Calculated properties

AlMe3 adsorbed on GaAs(100)-(2×2), ending in As-S pairs, molecular adsorption, coverage 0.78 nm⁻² by r²SCAN+rVV10 (remark: at best metastable, as a reacted form is lower in r2SCAN+rVV10) -> deformation energy of the surface 0.04 eV, deformation energy of the adsorbate 0.19 eV, interaction energy of the deformed adsorbate and surface -1.19 eV, nonlocal dispersion term of the adsorption energy -0.37 eV
Ru(acac)3 adsorbed on β-Si3N4(0001) with 6.0 F and 6.0 NH per nm², molecular adsorption, coverage 0.67 nm⁻² by r²SCAN+rVV10 -> deformation energy of the surface 0.03 eV, deformation energy of the adsorbate 0.08 eV, interaction energy of the deformed adsorbate and surface -0.81 eV, nonlocal dispersion term of the adsorption energy -0.65 eV
Al(NMe2)3 adsorbed on amorphous SiO2 with 4.1 OH per nm², molecular adsorption, coverage 0.69 nm⁻² by r²SCAN+rVV10 (remark: one small patch, and a learned potential made the glass; the surface is metastable, as it has a lower form; at best metastable, as a reacted form is lower in r2SCAN+rVV10) -> deformation energy of the surface 1.99 eV, deformation energy of the adsorbate 1.28 eV, interaction energy of the deformed adsorbate and surface -4.84 eV, nonlocal dispersion term of the adsorption energy -0.72 eV
RuCp2 adsorbed on bare bixbyite Y2O3(111), coverage 0.52 per nm², intact by r²SCAN+rVV10 -> deformation energy of the surface 0.07 eV, deformation energy of the adsorbate 0.02 eV, interaction energy of the deformed adsorbate and surface -1.28 eV, nonlocal dispersion term of the adsorption energy -0.45 eV
AsH3 adsorbed on 4H-SiC(0001), with one OH on each top Si atom, coverage 1.02 per nm², intact by r²SCAN+rVV10 (remark: an idealized termination) -> deformation energy of the surface 0.01 eV, deformation energy of the adsorbate 0.00 eV, interaction energy of the deformed adsorbate and surface -0.22 eV, nonlocal dispersion term of the adsorption energy -0.13 eV, zero-point energy change on adsorption 0.03 eV, highest harmonic wavenumber of the adsorbate 2201 cm-1
NH$_{3}$/AlN(10$\bar{1}$0), clean surface, molecular adsorption, coverage 1.08 nm⁻² by r²SCAN+rVV10 -> deformation energy of the surface 0.22 eV, deformation energy of the adsorbate 0.05 eV, interaction energy of the deformed adsorbate and surface -2.21 eV, nonlocal dispersion term of the adsorption energy -0.14 eV, zero-point energy change on adsorption 0.11 eV, highest harmonic wavenumber of the adsorbate 3560 cm-1
Hf(OMe)4 adsorbed on bare θ-TaN(0001), ending in Ta, molecular adsorption, coverage 1.12 nm⁻² by r²SCAN+rVV10 (remark: partly dissociated, with a bond stretched by over 18%; the surface is metastable, as it has a lower form) -> deformation energy of the surface 0.39 eV, deformation energy of the adsorbate 2.64 eV, interaction energy of the deformed adsorbate and surface -6.99 eV, nonlocal dispersion term of the adsorption energy -0.99 eV
MeOH adsorbed on GaN(0001), with NH2 on three in four of the top Ga atoms and NH3 on the rest, molecular adsorption, coverage 0.95 nm⁻² by r²SCAN+rVV10 (remark: the slab has an unscreened polarization field) -> deformation energy of the surface 0.08 eV, deformation energy of the adsorbate 0.01 eV, interaction energy of the deformed adsorbate and surface -0.53 eV, nonlocal dispersion term of the adsorption energy -0.14 eV, zero-point energy change on adsorption 0.04 eV, highest harmonic wavenumber of the adsorbate 3302 cm-1
GaCl3 adsorbed on bare NiAl(110), coverage 1.08 per nm², intact by r²SCAN+rVV10 (remark: at best metastable, as a reacted form is lower in r2SCAN+rVV10) -> deformation energy of the surface 0.22 eV, deformation energy of the adsorbate 2.05 eV, interaction energy of the deformed adsorbate and surface -4.45 eV, nonlocal dispersion term of the adsorption energy -0.42 eV, zero-point energy change on adsorption 0.01 eV, highest harmonic wavenumber of the adsorbate 411 cm-1
HBr/monolayer MoS$_{2}$, freestanding, molecular adsorption, coverage 0.72 nm⁻² by r²SCAN+rVV10 -> deformation energy of the surface 0.00 eV, deformation energy of the adsorbate 0.00 eV, interaction energy of the deformed adsorbate and surface -0.17 eV, nonlocal dispersion term of the adsorption energy -0.11 eV, zero-point energy change on adsorption 0.02 eV, highest harmonic wavenumber of the adsorbate 2487 cm-1
CO$_{2}$ on bare CoSi$_{2}$(111) terminated by a Si-Co-Si trilayer, molecular adsorption, coverage 0.91 nm⁻² by r²SCAN+rVV10 -> deformation energy of the surface 0.11 eV, deformation energy of the adsorbate 3.81 eV, interaction energy of the deformed adsorbate and surface -4.88 eV, nonlocal dispersion term of the adsorption energy -0.23 eV, zero-point energy change on adsorption 0.01 eV, highest harmonic wavenumber of the adsorbate 1332 cm-1
NH3 adsorbed on bare monoclinic ZrO2(001), coverage 0.93 per nm², intact by r²SCAN+rVV10 (remark: the surface is metastable, as it has a lower form) -> deformation energy of the surface 0.17 eV, deformation energy of the adsorbate 0.01 eV, interaction energy of the deformed adsorbate and surface -1.69 eV, nonlocal dispersion term of the adsorption energy -0.16 eV, zero-point energy change on adsorption 0.12 eV, highest harmonic wavenumber of the adsorbate 3542 cm-1
BH$_{3}$/Si(100)-(2×1) with OH and H on opposite ends of each dimer and every OH on the same side of the row, molecular adsorption, coverage 0.85 nm⁻² by r²SCAN+rVV10 -> deformation energy of the surface 0.13 eV, deformation energy of the adsorbate 0.59 eV, interaction energy of the deformed adsorbate and surface -1.89 eV, nonlocal dispersion term of the adsorption energy -0.12 eV, zero-point energy change on adsorption 0.14 eV, highest harmonic wavenumber of the adsorbate 2547 cm-1
HfCp(NMe2)3 adsorbed on chlorinated monoclinic HfO2(-111), with 2.3 terminal Cl and 6.9 bridging Cl per nm², coverage 0.76 per nm², intact by r²SCAN+rVV10 -> deformation energy of the surface 0.01 eV, deformation energy of the adsorbate 0.04 eV, interaction energy of the deformed adsorbate and surface -0.77 eV, nonlocal dispersion term of the adsorption energy -0.60 eV
atomic F on H/Ge(110) with a single H bonded to each top Ge atom, adsorbate density 0.74 nm^-2 by r²SCAN+rVV10 (remark: at best metastable, as a reacted form is lower in r2SCAN+rVV10; a bond of the surface opens) -> deformation energy of the surface 1.75 eV, interaction energy of the deformed adsorbate and surface -4.58 eV, nonlocal dispersion term of the adsorption energy -0.01 eV, zero-point energy change on adsorption 0.05 eV, highest harmonic wavenumber of the adsorbate 631 cm-1
atomic Cl adsorbed on fluorinated hexagonal La2O3(0001), with 15.0 F per nm², adsorbate density 0.83 nm^-2 by r²SCAN+rVV10 (remark: one of several forms of this termination; the surface is metastable, as it has a lower form) -> deformation energy of the surface 2.34 eV, interaction energy of the deformed adsorbate and surface -3.83 eV, nonlocal dispersion term of the adsorption energy -0.11 eV, zero-point energy change on adsorption 0.03 eV, highest harmonic wavenumber of the adsorbate 223 cm-1